Computed values

According to r2SCAN+rVV10, hexagonal aluminum monoselenide (space group No. 187) (T/K = 300) has a 3rd-order/2nd-order force ratio in percent for thermal displacements with classical statistics of 16, a percentage of the inverse lifetime of heat-carrying phonons due to four-phonon collisions of 10 and a wave-like tunneling share of κL in percent of 0.00.